Computed values

RPBE run on diffusion of the pair of substitutional B and a vacancy on Si sites along the (011) twin boundary in C54 TiSi2, with a the shortest axis and c the longest (remark: not checked against measurements) finished: energy of the defect at the boundary minus that of the same defect in bulk TiSi2 = -0.46 eV
RPBE run on diffusion of the interstitial H along the coherent interface of C54 TiSi2(001) with O-terminated α-quartz SiO2(0001), surface meshes matched 1:1, azimuthal rotation 0.1°, epitaxial strains in SiO2 of -2.9% and -3.4%, Miller indices for a < b < c (remark: the same calculation in r2SCAN missed its lab check; an idealized interface) finished: energy of the defect at the boundary minus that of the same defect in bulk TiSi2 = -0.52 eV